Simulation summary

RhCo(110) slab (I4_1/amd), 5.1 Å slab by r²SCAN+rVV10 -> surface energy 2.62 J/m²
Bi3SbTe2 (C2/c), (010) surface, 13.9 Å film by DFT-PBEsol -> mean distance to the nearest neighbour 3.010 Å, distance between the film's outermost nuclei 11.88 Å, shortest distance between two atoms 2.941 Å
K2Se5(010) slab (C2/m), 12.4 Å slab by DFT-r2SCAN -> surface energy 0.29 J/m²
Y2Pt2Sn(100) slab (P4/mbm), 7.6 Å slab by DFT-r2SCAN -> work function 3.40 eV
SnGeSe4 (C2/c) by MACE-MPA-0+D3(BJ) (machine-learned potential) -> bulk modulus 28 GPa
Hf4Zr4Mo3WIr4 (P-43m) by r²SCAN+SOC -> formation energy -0.56 eV per atom
LaPt4Ag (F-43m), Au substituting for Ag, 1 in 4 by DFT (LDA) -> density of states within about 0.4 eV of the Fermi level 0.551 states/eV per atom
CsCl-type RuSi, platinum at the silicon position (PtSi), substituted fraction x = 1/16 by rMS-RPBEl -> density of states within about 0.4 eV of the Fermi level 0.235 states/eV per atom